Task: estimate the SCAN result for KTaN2 [I-42d].
Answer: net moment 0.00 μB/atom